Ta2Mo3 in R-3m, #166, neutral point defect V(Mo) (next to 4 Mo and 4 Ta), 35-site supercell / DFT (r2SCAN) / mean outward shift of the defect site's first shell of neighbours: -0.040 Å / largest shift of a host atom: 0.067 Å
Nb3Mo13 in Amm2, #38, neutral point defect V(Mo) (site 5 of 7), 32-site supercell / DFT (r2SCAN) / mean outward shift of the defect site's first shell of neighbours: -0.030 Å / largest shift of a host atom: 0.113 Å
Li4ZnN2 in R-3m, neutral Li-on-Zn antisite, 28-atom cell / DFT (r2SCAN) / mean outward shift of the defect site's first shell of neighbours: 0.058 Å / largest shift of a host atom: 0.060 Å
SrSc2Te4 in P21/m, #11, neutral point defect V(Te) (next to 4 Sc), 28-site supercell / DFT (r2SCAN) / mean outward shift of the defect site's first shell of neighbours: 0.289 Å / largest shift of a host atom: 0.306 Å
Nb3W3Mo2 in R-3m, #166, neutral point defect V(Mo), 32-site supercell / DFT (r2SCAN) / mean outward shift of the defect site's first shell of neighbours: -0.028 Å / largest shift of a host atom: 0.077 Å
Ti2Ge in P4/nmm, #129, neutral point defect V(Ti) (8-fold site), 24-site supercell / DFT (r2SCAN) / mean outward shift of the defect site's first shell of neighbours: -0.090 Å / largest shift of a host atom: 0.247 Å
Fe4RhPt in F-43m, #216, neutral point defect Fe(Rh), 24-site supercell / DFT (r2SCAN) / mean outward shift of the defect site's first shell of neighbours: -0.012 Å / largest shift of a host atom: 0.075 Å
Nb5Cr4Al in P4/mmm, neutral Al-on-Nb antisite (8-fold site), 40-atom cell / DFT (r2SCAN) / mean outward shift of the defect site's first shell of neighbours: 0.018 Å / largest shift of a host atom: 0.075 Å
YCu3Al2 in P6/mmm, neutral Al-on-Cu antisite, 54-atom cell / DFT (r2SCAN) / mean outward shift of the defect site's first shell of neighbours: 0.040 Å / largest shift of a host atom: 0.111 Å
Mg5Cd3S8 in P-4, #81, neutral point defect Mg(Cd) (site 2 of 2), 32-site supercell / hybrid DFT (HSE06) / mean outward shift of the defect site's first shell of neighbours: -0.083 Å / largest shift of a host atom: 0.086 Å
In2Ga2Al3N7 in R3m, #160, neutral point defect V(N) (site 4 of 7), 42-site supercell / DFT (r2SCAN) / mean outward shift of the defect site's first shell of neighbours: -0.058 Å / largest shift of a host atom: 0.209 Å
Zn4SSe2Te in Amm2, #38, neutral point defect Te(Zn) (next to 2 S and 2 Se), 32-site supercell / hybrid DFT (HSE06) / mean outward shift of the defect site's first shell of neighbours: 0.291 Å / largest shift of a host atom: 0.491 Å
Zn6SeTe5 in Cm, #8, neutral point defect V(Zn) (site 3 of 6), 36-site supercell / DFT (r2SCAN) / mean outward shift of the defect site's first shell of neighbours: -0.110 Å / largest shift of a host atom: 0.206 Å
KNaZn3O4 in Cm, #8, neutral point defect Na(Zn) (site 2 of 3), 27-site supercell / DFT (r2SCAN) / mean outward shift of the defect site's first shell of neighbours: 0.223 Å / largest shift of a host atom: 0.313 Å
MnCu2Ga in P4/mmm, #123, neutral point defect Mn(Cu), 32-site supercell / DFT (r2SCAN) / mean outward shift of the defect site's first shell of neighbours: 0.023 Å / largest shift of a host atom: 0.062 Å
InGaAl2N4 in P3m1, #156, neutral point defect V(In) (site 2 of 2), 48-site supercell / DFT (r2SCAN) / mean outward shift of the defect site's first shell of neighbours: 0.056 Å / largest shift of a host atom: 0.158 Å
Mg14InBi in P4/mmm, #123, neutral point defect In(Mg) (site 3 of 5), 32-site supercell / DFT (r2SCAN) / mean outward shift of the defect site's first shell of neighbours: 0.019 Å / largest shift of a host atom: 0.094 Å
Ta3B2As in P63/mmc, #194, neutral point defect B(As), 36-site supercell / DFT (r2SCAN) / mean outward shift of the defect site's first shell of neighbours: -0.140 Å / largest shift of a host atom: 0.142 Å
InGa4Te7 in Pmn21, #31, neutral point defect V(Te) (site 3 of 4), 24-site supercell / DFT (r2SCAN) / mean outward shift of the defect site's first shell of neighbours: -0.433 Å / largest shift of a host atom: 1.110 Å
MnS2O6F2 in P-3, #147, neutral point defect V(O), 33-site supercell / r²SCAN+rVV10 / mean outward shift of the defect site's first shell of neighbours: -0.284 Å / largest shift of a host atom: 0.506 Å
ZrTi3Fe4 in P4/mmm, #123, neutral point defect V(Fe), 32-site supercell / DFT (r2SCAN) (remark: doubtful: the result may have an error that comes from the set-up or the analysis) / mean outward shift of the defect site's first shell of neighbours: -0.021 Å
PtNi5Al6 in Cmmm, #65, neutral point defect V(Ni) (site 2 of 3), 36-site supercell / DFT (r2SCAN) / mean outward shift of the defect site's first shell of neighbours: -0.053 Å / largest shift of a host atom: 0.070 Å
FeB-type HfSi in Pnma, neutral Si vacancy, 32-atom cell / DFT (r2SCAN) / mean outward shift of the defect site's first shell of neighbours: -0.021 Å / largest shift of a host atom: 0.103 Å
beta-NiC2O4, neutral point defect V(O) (2-fold site), 28-site supercell / DFT (r2SCAN) (remark: not the ground state) / mean outward shift of the defect site's first shell of neighbours: -0.198 Å / largest shift of a host atom: 0.284 Å
Hf3C2Si in P63/mmc, #194, neutral point defect V(Hf) (6-fold site), 36-site supercell / DFT (r2SCAN) / mean outward shift of the defect site's first shell of neighbours: 0.138 Å / largest shift of a host atom: 0.139 Å
Ba2In2O5 in Pmm2, neutral In vacancy (4-fold site), 36-atom cell / DFT (r2SCAN) (remark: doubtful: a reported test of magnetic order or of stability may not show what is said of it) / mean outward shift of the defect site's first shell of neighbours: 0.876 Å / largest shift of a host atom: 1.735 Å
elpasolite K2LiAlH6, neutral point defect V(K), 40-site supercell / DFT (r2SCAN) / mean outward shift of the defect site's first shell of neighbours: 0.036 Å / largest shift of a host atom: 0.173 Å
ZnO in R3m, #160, neutral point defect V(O) (site 1 of 3), 24-site supercell / DFT (r2SCAN) / mean outward shift of the defect site's first shell of neighbours: -0.167 Å / largest shift of a host atom: 0.256 Å
LiCaN in P42/mmc, #131, neutral point defect V(N), 24-site supercell / DFT (r2SCAN) / mean outward shift of the defect site's first shell of neighbours: 0.049 Å / largest shift of a host atom: 0.170 Å
Mg4La3 in I4/mmm, #139, neutral point defect V(La) (next to 8 La and 4 Mg), 35-site supercell / DFT (r2SCAN) / mean outward shift of the defect site's first shell of neighbours: -0.030 Å / largest shift of a host atom: 0.352 Å
Ga6Al2P5Sb3 in R3m, neutral P-on-Al antisite (site 2 of 2), 48-atom cell / DFT (r2SCAN) / mean outward shift of the defect site's first shell of neighbours: 0.065 Å / largest shift of a host atom: 0.274 Å
ZrNi4Ag in F-43m, #216, neutral point defect V(Zr), 24-site supercell / DFT (r2SCAN) / mean outward shift of the defect site's first shell of neighbours: -0.021 Å / largest shift of a host atom: 0.136 Å